With WC, we obtain for Cu_i^{×} in alpha-WO3 (space group P4/nmm) (32-atom cell) a calculated gap between the highest occupied and lowest unoccupied levels of 0.000 eV.
With PW91, we obtain for Ge2Si9C (space group P3m1) a calculated gap between the highest occupied and lowest unoccupied levels of 0.000 eV.
Calculations on Sn substituting for In in In4Sb3As (space group P-43m) (25% Sn) with PBE yield a calculated gap between the highest occupied and lowest unoccupied levels of 0.000 eV.
Calculations on a neutral Nb vacancy in LiNbO2 (space group P63/mmc) (32-atom cell) with HSE03 (remark: doubtful: the step to a band edge, which was taken from another method's bands, may not hold here) yield a calculated gap between the highest occupied and lowest unoccupied levels of 0.000 eV.